Formula  Space group  Case  Theory  Remark  Isotropic ⁷⁵As hyperfine coupling a [MHz]  Axial ⁷⁵As hyperfine coupling b (A∥ = a + 2b) [MHz]
zinc-blende GaAs  F-43m  Ga on As's site next to N on As's site, charge -1, spin 1/2, about C1 symmetry, nucleus: As with 4 Ga at 2.46 to 2.51 Å, 3.88 Å from the atom with the most spin  DFT-HSE06  the isotropic part lacks core polarization; in a test radical the isotropic part was over 25% off the all-electron value  48.2  21.3